Simulation summary

## HfMnCoPt in Pmmm, -1% (001) biaxial strain
r2SCAN-L results
DOS near EF (about ±0.2 eV): 0.471 states/eV per atom
average band velocity magnitude at EF: 4.061 10⁵ m/s
spin polarisation of the electronic states near the Fermi level: -75.59 %
maximum local spin moment: 3.280 μB

## ScPtAu7 in Imm2
r2SCAN results
DOS near EF (about ±0.2 eV): 0.404 states/eV per atom
VRH shear modulus G: 17.58 GPa
E_Hill: 50.78 GPa
isotropic Poisson ratio (VRH): 0.445
polycrystalline P-wave velocity: 3.206 km s⁻¹
polycrystalline transverse sound velocity: 1.013 km s⁻¹

## Ca4Rh2Au2CN in I4/mmm
r2SCAN+SOC results
DOS near EF (about ±0.2 eV): 0.269 states/eV per atom

## Nb5Se2 in I4/mmm
rev-vdW-DF2 results
DOS near EF (about ±0.2 eV): 0.778 states/eV per atom

## Cu3Se2 in R32, +3.6% (0001) biaxial strain
r2SCAN results
DOS near EF (about ±0.2 eV): 0.664 states/eV per atom
strain energy per atom: 10.33 meV per atom
avg. in-plane stress (+ = tension): 3.071 GPa

## In4SrAs2 in R-3m, keeping the Li4SrAs2 lattice
PBEsol results
DOS near EF (about ±0.2 eV): 0.628 states/eV per atom

## HfZrSnS6 in P3m1
r2SCAN results
DOS near EF (about ±0.2 eV): 0.367 states/eV per atom

## GeSi8C in R3m, keeping the SnSi8C lattice
r2SCAN results
DOS near EF (about ±0.2 eV): 0.035 states/eV per atom
VRH shear modulus G: 61.56 GPa
E_Hill: 147.0 GPa
elastic stiffness c11: 156.3 GPa
elastic stiffness c12: 48.03 GPa
elastic stiffness c13: 27.67 GPa

## CoRhAu in P4/nmm
rMS-RPBEl results
DOS near EF (about ±0.2 eV): 1.191 states/eV per atom
spin polarisation of the electronic states near the Fermi level: -26.63 %
maximum local spin moment: 1.997 μB

## PdAs2O6 in P-31m, +1% biaxial strain in the (10-10) plane
AM05 results
DOS near EF (about ±0.2 eV): 0.448 states/eV per atom

## AlGaTe2 in P4/nmm, (001) in-plane biaxial strain of -1.5%, no out-of-plane cell relaxation
HSE06 results
remark: doubtful: the k-mesh, or the interpolation on it, may be too coarse
DOS near EF (about ±0.2 eV): 0.374 states/eV per atom

## LaCu5 in F-43m
HSE06 results
DOS near EF (about ±0.2 eV): 0.384 states/eV per atom

## Hf2VRu in P4/mmm, keeping the Hf2TaRu lattice
TM results
DOS near EF (about ±0.2 eV): 1.271 states/eV per atom
average band velocity magnitude at EF: 3.167 10⁵ m/s

## C11b MoGe2, +2.4% (100) biaxial strain
WC results
DOS near EF (about ±0.2 eV): 0.305 states/eV per atom
average band velocity magnitude at EF: 4.091 10⁵ m/s
strain energy per atom: 18.34 meV per atom
avg. in-plane stress (+ = tension): 7.652 GPa

## CeSF in P4/nmm
LDA (VWN) results
DOS near EF (about ±0.2 eV): 2.905 states/eV per atom
spin polarisation of the electronic states near the Fermi level: 95.80 %
maximum local spin moment: 0.860 μB

## A15 Nb3Ge in Pm-3n
HSE06 results
DOS near EF (about ±0.2 eV): 0.929 states/eV per atom

## NpIr2Si2 in P4/nmm, +1.5% [001] uniaxial strain
HSE06 results
remark: not the ground state
DOS near EF (about ±0.2 eV): 0.509 states/eV per atom
spin polarisation of the electronic states near the Fermi level: 15.47 %
maximum local spin moment: 3.635 μB
strain energy per atom: 2.521 meV per atom
uniaxial tensile stress (negative in compression): 3.244 GPa

## Gd3Co2Zn in P4/mmm, keeping the Lu3Co2Zn lattice
HISS results
DOS near EF (about ±0.2 eV): 0.495 states/eV per atom
spin polarisation of the electronic states near the Fermi level: 14.12 %
maximum local spin moment: 6.909 μB

## Sn in R-3m
WC results
DOS near EF (about ±0.2 eV): 0.546 states/eV per atom
average band velocity magnitude at EF: 12.32 10⁵ m/s

## ScTiN2 in P4/mmm, on the lattice of ScZrN2
r2SCAN results
DOS near EF (about ±0.2 eV): 0.341 states/eV per atom
average band velocity magnitude at EF: 5.613 10⁵ m/s

## Sr2Cr2O5 in Pmmm
LDA results
DOS near EF (about ±0.2 eV): 0.651 states/eV per atom
spin polarisation of the electronic states near the Fermi level: 76.14 %
maximum local spin moment: 2.199 μB

## Mg3Pd4In2 in P-3m1
LAK results
DOS near EF (about ±0.2 eV): 0.336 states/eV per atom

## Cd3In2Al in Cmmm, -3.6% (001) biaxial strain
BEEF-vdW results
DOS near EF (about ±0.2 eV): 0.363 states/eV per atom

## WIrNi4 in F-43m, -1% (001) biaxial strain
optB88-vdW results
DOS near EF (about ±0.2 eV): 1.039 states/eV per atom

## Sc3RuIr2Al3 in P-62m, -2.4% [0001] uniaxial strain
LAK results
DOS near EF (about ±0.2 eV): 0.732 states/eV per atom

## C15 ScNi2, P = 2.5 GPa
LDA (VWN) results
DOS near EF (about ±0.2 eV): 0.708 states/eV per atom

## In4GaN4As in I-4m2
r2SCAN results
DOS near EF (about ±0.2 eV): 0.119 states/eV per atom

## Sc5PdIn4 in P4/mmm, on the lattice of Sc5PdGe4
HSE06 results
DOS near EF (about ±0.2 eV): 0.408 states/eV per atom

## SrZrSb in I4/mmm, +1.2% biaxial strain in the (001) plane
r2SCAN results
DOS near EF (about ±0.2 eV): 0.930 states/eV per atom
strain energy per atom: 2.485 meV per atom
avg. in-plane stress (+ = tension): 1.100 GPa

## ZrIrCuIn in F-43m
vdW-DF-C09 results
DOS near EF (about ±0.2 eV): 0.695 states/eV per atom
average band velocity magnitude at EF: 3.735 10⁵ m/s
VRH shear modulus G: 45.21 GPa
E_Hill: 124.8 GPa
elastic stiffness c11: 199.3 GPa
elastic stiffness c12: 160.3 GPa

## CO2 in Fm-3m
N12-SX results
DOS near EF (about ±0.2 eV): 0.412 states/eV per atom
average band velocity magnitude at EF: 4.261 10⁵ m/s

## Sr2HfFeO6 in Fm-3m
PBEsol results
DOS near EF (about ±0.2 eV): 0.364 states/eV per atom
spin polarisation of the electronic states near the Fermi level: -100 %
VRH shear modulus G: 108.1 GPa
E_Hill: 272.0 GPa
elastic stiffness c11: 369.5 GPa
elastic stiffness c12: 96.51 GPa